Simulation summary

## TaW2 in P6_3/mmc
r2SCAN results
density of states within about 0.4 eV of the Fermi level: 0.749 states/eV per atom
shear modulus (Hill average): 90.95 GPa
Young's modulus (Hill average): 245.0 GPa
elastic constant C11: 416.1 GPa
elastic constant C12: 196.8 GPa
elastic constant C13: 197.1 GPa

## Sn2GeCl8 in P2_1/c
LDA results
remark: doubtful: it includes the strain energy of another functional's geometry
formation energy: -1.02 eV per atom

## TiCrCo2 in P4/mmm, neutral Co-on-Ti antisite, 32-atom cell
r2SCAN+rVV10 results
remark: doubtful
density of states within about 0.4 eV of the Fermi level: 0.461 states/eV per atom
spin polarisation near the Fermi level: 50.67 %
net spin moment of the cell: 37.22 μB
largest spin moment on one atom: 2.467 μB

## Y6FeIn2 in P-62m, neutral In-on-Y antisite defect (In_Y) (14-fold site), simulation box of 27 atoms
HSE06 results
density of states within about 0.4 eV of the Fermi level: 0.653 states/eV per atom
spin polarisation near the Fermi level: 6.63 %
net spin moment of the cell: 1.109 μB
largest spin moment on one atom: 2.814 μB

## Hf3ZrRh2 in P4/mmm, (110) surface, 4.6 Å film
PBEsol results
surface energy: 1.75 J/m²

## Ti2GaC in R3m, Al on the Ga site (Al_Ga), doped with 14.3% aluminum
r2SCAN results
lattice constant a: 3.058 Å
lattice constant c: 20.27 Å
mean distance from the doped site to its 13 nearest neighbours: 2.977 Å
change in volume per atom: 0.251 %

## Cd5ZnS5Te in Cm
r2SCAN results
calculated widest gap near the Fermi level: 0.955 eV
calculated gap between filled and empty levels: 0.955 eV

## Sr2Au4ZnSi3 in C222
r2SCAN results
density of states within about 0.4 eV of the Fermi level: 0.369 states/eV per atom

## Pt4ZnAl3 in I4/mmm
HSE06 results
density of states within about 0.2 eV of the Fermi level: 0.255 states/eV per atom

## CoRhF6 in R-3
r2SCAN+rVV10 results
largest spin moment on one atom: 2.995 μB

## ordered FrNa0.5Li0.5Te in P-4m2
HSE06 results
volume: 39.5 Å³ per atom

## Hf2MoPtSi2 in Pmc2_1, Ge on the Si site (Ge_Si) (site 1 of 2), 1 out of 8
mBEEF results
remark: doubtful: it includes the strain energy of another functional's geometry
substitution energy: 0.18 eV

## Mg2CuGaSe4 in I-42m, S substituting for Se, 1 in 20
r2SCAN+D4 results
remark: doubtful: it includes the strain energy of another functional's geometry
substitution energy: -0.42 eV

## NaCl-type GaTe(001) slab, thickness t = 11.6 Å
r2SCAN results
density of states within about 0.2 eV of the Fermi level: 0.342 states/eV per atom

## Pd5AuAs in P4/mmm, Zn on the Pd site (Zn_Pd) (11-fold site), 1 out of 20
r2SCAN+SOC results
remark: doubtful: it includes the strain energy of another functional's geometry
substitution energy: -0.24 eV

## Sr2CuO3 in Immm
PBEsol+DMFT results
largest lasting moment of a d shell in the paramagnet: 0.143 μB
largest instantaneous moment of a d shell: 0.759 μB
mass enhancement of the quasiparticles: 1.619

## Al5P2Sb3 in I-4m2, (100) surface, 4.2 Å film
r2SCAN results
electron affinity: 3.68 eV

## ordered GaTe0.25Se0.25S0.5 in Pm
mTASK results
remark: doubtful
electron effective mass: 0.45 electron masses

## Zr3Pd4Sb4 in P1, neutral Zr vacancy (11-fold site), 33-atom cell
BEEF-vdW results
density of states within about 0.4 eV of the Fermi level: 0.491 states/eV per atom

## SrCa2YPt in P4/mmm, neutral Y self-interstitial (Y_i), 30-atom cell, μi = μi(pure element)
PET-MAD-S 1.6 (machine-learned potential) results
remark: doubtful: the cell, or its vacuum, may be too small for this result
formation energy: -0.99 eV

## Ru2RhAl3 in P-3m1, neutral Ru monovacancy (V_Ru), 36-atom cell, μi = μi(pure element)
r2SCAN+D3(BJ)-ATM results
formation energy: 1.62 eV

## Ti6N2O in P-31m
r2SCAN results
volume: 12.3 Å³ per atom

## ZrIrPdAl(110) slab in F-43m, thickness t = 9.0 Å
r2SCAN+rVV10 results
density of states within about 0.2 eV of the Fermi level: 0.592 states/eV per atom

## MoPdSe4 in P2_1/c
r2SCAN results
β of the conventional cell: 90.03 °
mean distance from Pd to its 6 nearest neighbours: 2.625 Å